Computed values

| Formula | Space group | System | Theory | Remark | CBM effective mass [m_0] |
|---|---|---|---|---|---|
| BaCdO2 | P4/nmm | - | DFT (PBEsol) | - | 0.23 |
| SrGe2I6 | C2/m | - | mBEEF | - | 0.53 |
| ordered Hf0.75Zr0.25O2 | P-1 | - | DFT (r2SCAN) | - | 0.98 |
| C2H6Cl5SeTa | Cmc2_1 | at a pressure of 1 GPa | r²SCAN+D3(BJ) | doubtful | 4.10 |
| POF | P21 | - | rVV10 | - | 1.40 |
| CF2OS | P2_1/c | (010) biaxial strain, ε = -0.75% | r²SCAN+D3(BJ) | - | 3.26 |
| Ga4Al2P3As3 | Pm | uniaxial strain ε = +3.6% along [100] | DFT (r2SCAN) | - | 0.21 |
| C16H11ClO | P1 | ε = +2.25% along [010], all other strain components zero | r²SCAN+D3(BJ) | doubtful | 6.30 |
| yttrium selenide Y2Se3 | P-3m1 | [1-100]–[0001] shear strain: +0.75% | DFT (PBEsol) | doubtful | 0.38 |
| In2Ga5P5Sb2 | R3m | - | AK13 | - | 0.21 |
| C22F14 | P2_1/c | (010) biaxial strain, ε = -1% | r²SCAN+rVV10 | - | 1.90 |
| C10H8N2O2Te | P-1 | - | mBEEF | - | 4.09 |
| Cs4RbCuSb2 | R-3m | +2% uniaxial strain along [1-100] | DFT (r2SCAN) | - | 0.23 |
| Se | C222_1 | uniaxial strain ε = -3% along [010] | TASK | doubtful | 0.79 |
| Nb2Re2S7Te | Pm | - | rVV10 | - | 1.56 |
| Pb3Cd2S3Te2 | R3m | +3% uniaxial strain along [1-100], other dimensions held | DFT (PBEsol) | - | 0.24 |